Calculated properties

Compound, Case, Functional, Remark, "Substitution energy (O taken from gaseous H2O minus H2, Al returned to solid Al) [eV]"
one O atom filling a single Al vacancy in the top atomic layer of the Al-terminated (100) facet of NiAl, O relaxes off the site, rev-vdW-DF2, "this method missed its lab check on pure metals; the clean slab may be magnetic; metastable, as the impurity lies over 1 eV lower away from the site", 1.02